Calculated properties

## tetragonal CuSe (P4_2/mmc, tetragonal)
DFT-PBEsol results
density of states within about 0.2 eV of the Fermi energy: 0.341 states/eV per atom
average band velocity magnitude at EF: 7.431 10⁵ m/s